Calculated properties

According to r2SCAN+rVV10, a single Zr adatom at a close-packed step of Cu(100) (remark: this method missed its lab check on metal adatoms; one such structure, met by chance) has an adsorption energy relative to the gas-phase atom after incorporation into or restructuring of the surface of -5.467 eV.
At the r2SCAN+rVV10 level, a Pt adatom on Mg(0001) (remark: this method missed its lab check on metal adatoms; one such structure, met by chance) shows an adsorption energy relative to the gas-phase atom after incorporation into or restructuring of the surface of -7.455 eV.
At the DFT (PBEsol) level, a single Fe adatom at a close-packed step of Nb(110) (remark: the same calculation in r2SCAN+rVV10 missed its lab check on metal adatoms; one such structure, met by chance) shows an adsorption energy relative to the gas-phase atom after incorporation into or restructuring of the surface of -5.415 eV.
According to r2SCAN+rVV10, an isolated V adatom on the clean (010) surface of NiSi (space group Pnma, shortest axis b) (remark: this method missed its lab check on metal adatoms; functionals disagree on its spin; the thin slab distorts; the surface is metastable, as it has a lower form; one such structure, met by chance) has an adsorption energy relative to the gas-phase atom after incorporation into or restructuring of the surface of -5.157 eV.
According to r2SCAN+rVV10, a single Ir adatom on 3% biaxially tensile-strained Al(111) (remark: this method missed its lab check on metal adatoms; one such structure, met by chance) has an adsorption energy relative to the gas-phase atom after incorporation into or restructuring of the surface of -8.930 eV.